Simulation summary

We ran GAM on monoclinic NaZrPO<sub>5</sub> [C2/c] (+3.6% (001) biaxial strain) (remark: doubtful) and found that its optical constant k at λ = 193 nm is 0.686.